α-cristobalite SiO2(101) with 4.9 Q³ silanols/nm², O atom (in C4H10AlO; bonded to C and Al; accepting an H bond from O) of the adsorbed product of the step O-H* + AlMe2(OiPr) → O-AlMe(OiPr)* + CH4, coverage 0.61 × 10¹⁴ cm⁻² by HSE06 ΔSCF on r2SCAN+rVV10 geometries (remark: its lab check passed, but had no case like this; the product may have lower forms) -> O 1s XPS peak position on a binding-energy scale zeroed at the adsorbate-free surface's vacuum level and calibrated with one measured line 536.70 eV, O 1s binding energy shift relative to the substrate peak -1.25 eV
gaseous Si(NH2)(OMe)2, name: amidodimethoxosilicon by ωB97M-V without VV10//ωB97X-D3(BJ) -> dipole moment 0.84 D